Q: What does LAK on r2SCAN geometries give for a Zn atom (bonded to 5 O; 3.45 Å from the defect) at an O vacancy holding two H (charge 0; as two H on metals; the missing O was bonded to 1 Ga and 3 Zn; nearest metals Ga at 1.6 Å, Zn at 2.1 Å, Zn at 2.2 Å, Zn at 3.0 Å and Zn at 3.5 Å) in amorphous GaZnO_x (Ga/Zn = 1/5) (remark: such values missed their lab check; a learned potential made the glass; includes a lasting rearrangement of the glass)?
A: The quadrupole coupling C_Q of ⁶⁷Zn is -10.2 MHz.

Q: What does r2SCAN give for a Zn atom (bonded to 5 O; 3.84 Å from the defect) at an O vacancy (charge 0; the missing O was bonded to 2 In and 2 Zn; nearest metals Zn at 1.7 Å, In at 2.1 Å, In at 2.1 Å, Zn at 2.7 Å and Zn at 3.3 Å) in amorphous InZnO_x (In/Zn = 1/2) (remark: such values missed their lab check; a learned potential made the glass; it may ionize in a larger cell)?
A: The quadrupole coupling C_Q of ⁶⁷Zn is 25.4 MHz and the field-gradient asymmetry η is 0.46.